Within r2SCAN, a Ga atom (bonded to 4 O; 3.55 Å from the defect) (the lower in shift of 2 such) at interstitial H (charge +1; as a hydroxyl; nearest metals Zn at 2.4 Å, In at 2.7 Å, Zn at 2.9 Å, Ga at 3.0 Å and Zn at 3.0 Å) in a-InGaZnO4 cooled at a rate of 3 × 10¹² K/s (remark: not checked against measurements; a learned potential made the glass; includes a lasting rearrangement of the glass; without the cell's charged background, about 0.2 eV higher per unit of positive charge; with the core hole its sign may differ) is found to have a ΔE_B(Ga 1s, initial state) with respect to the pristine-film Ga average of -0.10 eV and a change in the atom's initial-state Ga 1s binding energy on introducing the defect of 0.06 eV.